Computed values

When the (10-12) surface of Zr5Pb3O (P63/mcm) is calculated with GGA-PBEsol, the work function Φ is 3.9 eV. We ran r2SCAN meta-GGA on Sr3Sc2Si3O12 (Ia-3d) and found that its atomic volume is 12 A^3/atom.